{"formula": "Pt4Bi3SbAs4", "sg": "R3", "xc": "HSE06", "remark": "doubtful: it includes the strain energy of another functional's geometry", "formation energy referenced to the P213 phases of PtSbAs and PtBiAs [meV/atom]": 5.657}